a-In-Ga-O (cation ratio In:Ga = 3:1), In atom (neighbours O at 2.04, 2.13, 2.13, 2.16 and 2.20 Å; nearest metal Ga at 3.20 Å; 3.71 Å from the defect) at interstitial H (charge +1; as a hydroxyl; nearest metals In at 2.6 Å, In at 2.7 Å, In at 2.8 Å, Ga at 2.9 Å and In at 3.5 Å) by DFT-r2SCAN (remark: not checked against measurements; a learned potential made the glass; without the cell's charged background, about 0.2 eV higher per unit of positive charge; with the core hole its sign may differ) => In 1s binding energy shift in the initial-state approximation, relative to the In mean in the pristine film -0.05 eV, initial-state indium 1s core-electron binding energy minus that of the same atom without the defect 0.42 eV
SiO₂ (amorphous, dried, strained and exposed Si, free OH: 1.4/nm²), O atom (in CHO2; bonded to C, and to Si of the surface) of reacted HCOOH (split into CHO2 (on Si) and H (on O)), surface coverage 0.69 nm⁻² by PBEsol ΔSCF on r2SCAN+rVV10 geometries (remark: not checked against measurements; one small patch, and a learned potential made the glass; the surface is metastable, as it has a lower form; other products may be lower) => O 1s binding energy minus that of O bonded to C in gaseous HCOOH 0.72 eV
a-In-Ga-O (cation ratio In:Ga = 2:1), O atom (bonded to 2 In and 1 Ga; to 3 In and 1 Ga without the defect; 1.81 Å from the defect) at interstitial H (charge +1; as a hydroxyl; nearest metals Ga at 2.4 Å, In at 2.4 Å, Ga at 2.6 Å, Ga at 2.6 Å and In at 2.8 Å) by HSE06 on r2SCAN geometries (remark: such values missed their lab check; a learned potential made the glass; includes a lasting rearrangement of the glass) => ¹⁷O quadrupole coupling C_Q (eQV_zz/h) -3.30 MHz
one hydrogen atom introduced into the amorphous Ta₂N structure, in one cell, at the highest saddle of the easiest endless path, with nearby atoms Ta 2.04, Ta 2.05, N 2.09, N 2.14, Ta 2.22, Ta 2.27, Ta 2.46 Å away by DFT-r2SCAN (remark: a learned potential made the glass) => H Bader charge -0.51 e, H partial volume (approx.) 1.7 Å³, largest displacement magnitude among host atoms (on N) 0.16 Å
gas-phase reaction CrCp(CO)2(NO) → CrCp(CO)2 + NO by ωB97M(2)//PBE0-D3(BJ) (remark: not checked against measurements; far from the other functionals) => bond dissociation enthalpy at 298 K 409.0 kJ/mol
monoclinic Nb₆C₅, r2SCAN-relaxed structure, c < a < b by DFT-r2SCAN => average Fermi velocity 4.67 ×10⁵ m/s
Mg-Si codoped zincblende AlN with 16.7% and 16.7% of the cations replaced, respectively, stress-free, Al₃₂Mg₈Si₈N₄₈ SQS supercell, one configuration by HSE06 on r2SCAN+rVV10 geometries (remark: this method missed its lab check) => calculated bandgap energy (counting any defect levels) 3.86 eV
Hf-substituted wurtzite Zn₀.₆₇Mg₀.₃₃O (cation-site fraction 2.08%) with compensating cation vacancies (cation-site fraction 2.08%), stress-free, Zn₃₀Mg₁₆HfO₄₈ SQS supercell, one configuration by DFT-HSE06 (remark: not checked against measurements) => k_t² 16.9 %
a-In–Ga–Zn–O with cation ratio In:Ga:Zn = 2:1:3, O atom (bonded to 2 In and 2 Zn at 1.92 to 2.48 Å), defect-free, melt-quenched sample 2 by r2SCAN with semicore states (remark: such values missed their lab check; a learned potential made the glass) => ¹⁷O quadrupole coupling C_Q (eQV_zz/h) 3.45 MHz
Mo(NtBu)2(NMe2)2 adsorbed on Si(100)-(2×1), with one OH and one H on each dimer, and every OH on the same side of the row, molecularly adsorbed at 0.42 per nm² by rev-vdW-DF2//r2SCAN+rVV10 (remark: not checked against measurements; at best metastable, as a reacted form is lower in r2SCAN+rVV10) => adsorbate binding energy E_b (more negative = stronger binding) -0.91 eV
oxidative addition reaction Ru(CO)₃ + H₂O → RuH(OH)(CO)₃ in the gas phase by PBE0-D3(BJ)//ωB97X-D3(BJ) (remark: the same calculation in ωB97M-V missed its lab check on transition metals' reaction enthalpies) => 298 K reaction enthalpy -105.7 kJ/mol
trimolybdenum silicide (Pm3̄n), O bound to the Mo vacancy, O coordinated by 1 Si and 2 Mo, vacancy formation energy included, O referenced to O₂ gas and removed Mo to elemental Mo by RPBE on rescaled r2SCAN geometries (remark: not checked against measurements) => solution energy E_sol excluding zero-point energy 1.01 eV, ΔE_sol (with r2SCAN ZPE correction) 1.04 eV